First-principles data

| Crystal | Space group | Theory | Remark | Energy of mixing ΔE_mix (reference states: BeS and ZnS, both in space group F4̄3m) [meV/atom] |
|---|---|---|---|---|
| BeZn3S4 | P-43m | TPSS | doubtful: it includes the strain energy of another functional's geometry | 20.36 |